Compound; Symmetry; Method; Number of 4d electrons per ruthenium atom in filled states; Centre of gravity of the occupied Ru 4d states with respect to the Fermi energy [eV]; Number of 3d electrons per copper atom in filled states; Centre of gravity of the occupied Cu 3d states with respect to the Fermi energy [eV]; Number of 4s electrons per germanium atom in filled states; Centre of gravity of the occupied Ge 4s states with respect to the Fermi energy [eV]
CuGe2RuSr; I-4m2, #119; DFT-r2SCAN; 7.6; -2.40; 9.7; -3.67; 1.5; -9.00